First-principles data

| formula | symmetry | system | method | remark | result |
|---|---|---|---|---|---|
| Ca-doped antipolar orthorhombic Pbca ZrO<sub>2</sub> with 3.12% Ca on the cation sites and 1.56% charge-compensating O vacancies on the O sites | - | epitaxially strained to the (001) plane of the polar phase at +2% biaxial strain, in its own lowest-energy orientation, single Zr<sub>31</sub>CaO<sub>63</sub> SQS | r²SCAN+rVV10 | - | ECN of Ca 6.0; average bond length of Ca 2.328 angstrom; ECN of Zr 6.7; average bond length of Zr 2.157 angstrom; ECN of O 3.4; average bond length of O 2.157 angstrom |
| monoclinic HfO<sub>2</sub>(-111) hydroxylated to 2.3 bridged and 2.3 terminal OH groups/nm² | - | Cl atom (bonded to Zr, and to 2 Hf of the surface) of intact adsorbed ZrCl4, θ = 0.76 nm⁻² | r²SCAN+rVV10 | at best metastable, as a reacted form is lower; a bond of the surface opens | Cl–Zr bond length 2.67 angstrom; shortest Cl–Hf bond length to the surface 2.93 angstrom; maximum Cl–Hf bond distance to the substrate 3.12 angstrom; height above the topmost non-hydrogen atom of the adsorbate-free surface 0.6 angstrom |
| the reaction TiH(NH2)F* → Ti(NH2)F* + H* on N/Ti-terminated TiN(100) | - | - | r²SCAN+rVV10//rev-vdW-DF2 | this method puts whole depositions too far uphill | ΔE<sub>r</sub> (each adsorbed species calculated separately) 0.73 eV |
| GaInZnO<sub>4</sub> | R3m | Rh replacing Zn | DFT-r2SCAN | - | shortest Rh–O bond length, q = +3 1.85 angstrom; off-centre displacement of the Rh atom at charge +3 0.19 angstrom; shortest Rh–O bond length, q = +2 1.92 angstrom; off-centre displacement of the Rh atom at charge +2 0.21 angstrom; shortest Rh–O bond length, q = +1 2.03 angstrom; off-centre displacement of the Rh atom at charge +1 0.17 angstrom |
| AlF<sub>3</sub> in the amorphous phase | - | ligand transfer F* + HCl → Cl* + HF, which hands Cl to a top Al atom (originally bonded to 5 F), surface unit cell of 1.39 nm² | rev-vdW-DF2//r²SCAN+rVV10 | not checked against measurements; one site of one small amorphous model | pre-reaction adsorption energy, negative for a bound state -0.70 eV; energy change of reaction, separated reactants to products after desorption 0.33 eV; E(adsorbed products) − E(separated reactants) 0.14 eV; energy of the desorbed gaseous product relative to its adsorbed state 0.19 eV |
| Si3Ge (P-4m2) with B on 6.25% of the Ge sites (7.5×10²⁰ cm⁻³) | - | ordered alloy, periodic array of neutral dopants, at the undoped r2SCAN lattice, no spin-orbit coupling | HSE06 on r²SCAN geometries | this method missed its lab check | hole optical effective mass 0.346 mₑ; unscreened plasma frequency 1.73 eV |
| Zr_ad on Al/Zr-terminated L1_2-Zr<sub>3</sub>Al(100) | - | surface reconstructed within the as-cleaved cell, lowest-energy structure found | DFT-r2SCAN | not checked against measurements; its lowest form is Zr on Al's site plus Al adatom; may include the magnetism of the slab's underside; uses lower magnetic states in which it wasn't relaxed | effective formation energy E<sub>f</sub>,eff at T = 300 °C, referenced to the stoichiometric bulk 1.29 eV |
| gaseous Al(iBu) | - | name: isobutylaluminium | ωB97M-V//ωB97X-D3(BJ) | - | Al 3s contribution to the orbital from which the electron is removed in vertical ionisation 32 %; C 2p contribution to the orbital from which the electron is removed in vertical ionisation 29 %; Al 3p contribution to the orbital from which the electron is removed in vertical ionisation 27 %; H 1s contribution to the orbital from which the electron is removed in vertical ionisation 5 %; share of the vertical-ionization hole orbital not accounted for by the isolated atoms' occupied shells 4 %; √⟨r²⟩ of the orbital emptied upon vertical ionization 2.0 angstrom |
| amorphous InGaO_x (In/Ga = 3/1) | - | O atom (neighbours Ga at 1.90 Å (which has 3 O), Ga at 2.14 Å (4 O), In at 2.19 Å (6 O), In at 2.37 Å (6 O); 2.61 Å from the defect) at an O vacancy (charge 0; the missing O was bonded to 1 In and 2 Ga; nearest metals Ga at 1.6 Å, Ga at 1.9 Å, In at 2.0 Å, Ga at 3.2 Å and In at 3.2 Å), smeared by 1 eV, energy axis anchored to the peak position measured for ZnO | r²SCAN with a full core hole | such values missed their lab check; a learned potential made the glass | O K-edge absorption onset at a cross section of 0.25 Mb 531.31 eV; normalized first moment of the O K-edge XAS spectrum over 528–548 eV 538.44 eV; energy position of peak 1 of 2 in the O K-edge X-ray absorption near-edge structure 533.5 eV; energy of the 2nd of 2 peaks in the O K-edge XANES 538.3 eV |
| gas-phase reaction [Sr(NEt2)2]2 → 2 Sr(NEt2)2 | - | - | PBE0-D3(BJ) | not checked against measurements | enthalpy of dissociation at 298 K 225.7 kJ/mol; reaction entropy ΔS<sub>r</sub> (298 K, 1 bar) 257 J/(mol K) |
| Si impurity at the bcc-Mo Σ11(113)[1-10] STGB | - | solute coverage of one atom per 0.99 nm² | DFT-r2SCAN | not checked against measurements | surface segregation energy from a substitutional site in bulk Mo, solute left at its as-cleaved site (negative if bound) -1.65 eV |
| the reactant complex of the gas-phase ligand exchange Pt(CH3)3Cp + BH3 → PtH(CH3)2Cp + BH2CH3 | - | singlet | PW6B95-D3(BJ)//ωB97X-D3(BJ) | not checked against measurements | H<sub>rel</sub> (298 K, separated reactants as zero) -50.0 kJ/mol |
| gaseous RhCp(CO) | - | name: carbonyl(cyclopentadienyl)rhodium | PBE0-D3(BJ)//ωB97X-D3(BJ) | not checked against measurements; a ground state's spin is unsure | vertical IE 6.93 eV; adiabatic IP 6.76 eV; vertical EA 1.15 eV; EA_adiab 1.51 eV |
| non-crystalline CaSi<sub>2</sub> | - | generated by melt quenching | DFT-PBEsol | a learned potential made the glass | g(E<sub>F</sub>) 0.25 states/(eV atom); energy above the R-3m crystal 0.167 eV/atom |
| neutral Si atom interacting with a neutral Kr atom in vacuum | - | best candidate found for the electronic ground state | scalar-relativistic r²SCAN | - | ε<sub>HOMO</sub>(R = 1.1 Å) -3.16 eV; ε<sub>HOMO</sub>(R = 1.2 Å) -3.20 eV; ε<sub>HOMO</sub>(R = 1.3 Å) -3.29 eV; ε<sub>HOMO</sub>(R = 1.4 Å) -3.42 eV; ε<sub>HOMO</sub>(R = 1.5 Å) -3.54 eV; ε<sub>HOMO</sub>(R = 1.6 Å) -3.66 eV |
| samarium-doped Hf<sub>0.5</sub>Zr<sub>0.5</sub>O<sub>2</sub> in the polar Pca2_1 phase, Sm on 12.5% of cation sites with compensating V_O on 3.12% of O sites | - | zero external stress, random alloy modelled by one Hf<sub>14</sub>Zr<sub>14</sub>Sm<sub>4</sub>O<sub>62</sub> SQS | HSE06 on r²SCAN+rVV10 geometries | not checked against measurements; the polar phase is strongly distorted; 4f levels left out | theoretical energy gap (counting any defect levels) 5.29 eV |
| In-Ga-Zn oxide (amorphous, 4:1:1 metal atomic ratio) | - | O atom (bonded to 2 In and 1 Ga; 3.73 Å from the defect) at interstitial H (charge +1; as a hydroxyl; nearest metals In at 2.7 Å, In at 2.8 Å, In at 2.9 Å, In at 3.0 Å and In at 3.1 Å) | LAK on r²SCAN geometries | such values missed their lab check; a learned potential made the glass; includes a lasting rearrangement of the glass | C_Q (e²qQ/h) of ¹⁷O 4.89 MHz |
| Si<sub>0.5</sub>Ge<sub>0.5</sub>(100)-(2×1) with the dangling bond of each dimer atom saturated by one H | - | reaction Si-H* + AsH3 → Si-AsH2* + H2, 1.22 nm² surface unit cell | r²SCAN+rVV10 | one random arrangement of the alloy | bond distance of the new As-Si bond in the final state 2.38 angstrom |
| β-Si<sub>3</sub>N<sub>4</sub> | P6<sub>3</sub>/m | complex formed by a H interstitial and P replacing Si, charge 0, Cs symmetry, local vibrational mode: the highest of 3, mainly a stretch of N-H | DFT-r2SCAN | - | 1D anharmonic fundamental frequency along this mode 3512 cm-1; first overtone ν<sub>02</sub> (anharmonic) 6890 cm-1; anharmonic fundamental frequency with H replaced by D 2588 cm-1; anharmonic isotopic frequency ratio ν_H/ν<sub>D</sub> 1.357; relative anharmonic correction to the harmonic frequency -3.6 % |
| H on Se's site in free-standing monolayer 1T-PtSe2 | - | - | rev-vdW-DF2 | depends on the cell's size; a lower bound, as the guest's own compounds aren't counted; not checked against measurements | energy of formation when neutral, platinum-rich, taking hydrogen from H<sub>2</sub> gas 1.37 eV; energy of formation when neutral, selenium-rich, taking hydrogen from H<sub>2</sub> gas 1.81 eV |
| a shorted capacitor of tetragonal (P4mm) BaTiO3 (001) between Ag(001) electrodes | - | 17 cation planes thick, ending in BaO, fcc Ag strained to fit the film, abrupt single-domain model | LDA on r²SCAN+rVV10 geometries | the same calculation in r2SCAN+rVV10 missed its lab check; sensitive to the k-mesh; includes any change in the interface's bonding | n-type Schottky barrier for P away from the electrode relative to P toward it 0.72 eV |
| the gas-phase dissociative ionization e⁻ + SiMe2I → SiMe2 + I⁺ + 2 e⁻ | - | - | PBE0-D3(BJ)//ωB97X-D3(BJ) | not checked against measurements | thermochemical threshold at 0 K 12.96 eV |
| F on O's site in amorphous In-Ga-Zn oxide (In:Ga:Zn = 2:2:1) | - | at an O site originally bonded to In at 2.12 Å, Zn at 2.13 Å, In at 2.19 Å, In at 2.25 Å | DFT-r2SCAN | a learned potential made the glass; not checked against measurements; one site in one model; in a larger cell the conduction band may take its electrons; includes a lasting rearrangement of the glass | charge-state transition level (+1/-1) under the CBM -1.10 eV |
| CH<sub>2</sub>C* → CHC* + H* on Rh(111) | - | - | harmonic transition-state theory on rev-vdW-DF2 | this method missed its lab check on barriers | log10(k<sub>1</sub>/s⁻¹), forward step, T = 200 °C 2.2; log10(k<sub>1</sub>/s⁻¹), forward step, T = 300 °C 4.2; log10(k<sub>1</sub>/s⁻¹), forward step, T = 400 °C 5.6; log10 k<sub>b</sub> (s⁻¹ per site, unit coverages) at 300 °C 5.7 |
| 2H-AlN | - | Pt replacing Al, q = -3, Pt relaxed off-site, no electron–phonon scattering, defect density 1e20 cm⁻³, isotropic average | PBEsol (partly with r²SCAN force constants) + T-matrix and Boltzmann transport | the same calculation in r2SCAN missed its lab check on dopants that give free carriers; the defect's scattering is probably a little low | k<sub>L</sub> (T = 300 K, boundary scattering length 20 nm) 23.0 W/(m·K); k<sub>L</sub> (T = 300 K, boundary scattering length 100 nm) 40.4 W/(m·K); k<sub>L</sub> (T = 300 K, boundary scattering length 1000 nm) 53.6 W/(m·K) |
| RhF<sub>6</sub>/RhSi(011) (MnP-type, Si-terminated, axes b < a < c) | - | - | rev-vdW-DF2 | - | nearest surface Si distance from adsorbate F 1.67 angstrom; nearest surface Rh distance from adsorbate F 2.26 angstrom; maximum Rh-F bond length within the adsorbate 2.25 angstrom |
| intermediate in the addition VOCl<sub>3</sub>(g) + BH<sub>3</sub>(g) → VH(BH<sub>2</sub>O)Cl<sub>3</sub>(g) | - | 2S+1 = 1, both reactant-side and product-side bonds present | PBE0-D3(BJ)//ωB97X-D3(BJ) | not checked against measurements | H<sub>rel</sub> (298 K, separated reactants as zero) -47.3 kJ/mol |
| reaction Ta((CH3)3CN)(N(CH3)2)3* + H* → Ta((CH3)3CN)(N(CH3)2)2* + HN(CH3)2* on Si-terminated TaSi2(10-12) | - | - | rev-vdW-DF2 | the saddle is only one stage's, and another may be higher; DFT didn't follow the whole path | stretched Ta-N bond length in the TS geometry (bond breaking) 2.16 angstrom; N–H distance in the transition state, forming bond 1.69 angstrom; imaginary frequency of the transition state (magnitude, rigid slab) 951 cm-1; net QTAIM charge on the adsorbate in the transition state -0.41 e; ΔE<sub>ZPE</sub>‡ for the forward reaction -0.10 eV |
| non-crystalline Ga<sub>2</sub>O<sub>3</sub> | - | O atom (neighbours Ga at 1.86 Å (which has 5 O), Ga at 1.89 Å (3 O), Ga at 1.93 Å (5 O); 3.71 Å from the defect) at an O vacancy holding two H (charge +1; as one H on metal and a hydroxyl; the missing O was bonded to 3 Ga; nearest metals Ga at 2.0 Å, Ga at 2.2 Å, Ga at 2.6 Å, Ga at 2.7 Å and Ga at 2.9 Å) | LAK on r²SCAN geometries | not checked against measurements; a learned potential made the glass; this form is never the stable one in HSE06 | isotropic ¹⁷O hyperfine constant a<sub>iso</sub> -76.9 MHz; oxygen-17 principal hyperfine parameter A of smallest magnitude -66.9 MHz; ¹⁷O HFC tensor principal value of intermediate magnitude -67.2 MHz; ¹⁷O hyperfine coupling A<sub>zz</sub> (largest-magnitude principal value) -96.7 MHz |
| amorphous SiO2 with 4.1 OH per nm² | - | trichloro(cyclopentadienyl)hafnium adsorbed on a full inhibitor layer of acetic acid (bound by AcOH + OH* → C2H3O2* + H2O; 3.4 per nm²), 1.45 nm² cell | ωB97M-V//r²SCAN+rVV10 | not checked against measurements; one patch of a glass that a learned potential made; the slab has a lower form | molecular adsorption energy, E(surface + molecule) − E(surface) − E(molecule) -1.01 eV |
| F-atom loss on electron ionization of gaseous NbF<sub>2</sub> (products: NbF⁺ + F + 2 e⁻) | - | - | r²SCAN-D4//ωB97X-D3(BJ) | not checked against measurements | thermochemical threshold at 0 K 13.98 eV |
| the aqueous cleavage of the As-O bond of As(OH)2-OAs(OH)2 (a cluster model of the native oxide of a III-V compound of As) by water | - | 3 further explicit waters, in pure water, associative path | PBE0-D3(BJ)/SMD//B3LYP-D4 | this method missed its lab check; the change with temperature is unreliable | log10(k<sub>Eyring</sub>/s⁻¹) per bond at 80 °C in pure water 0.1; log10(k<sub>Eyring</sub>/s⁻¹) per bond at 160 °C in pure water 1.1 |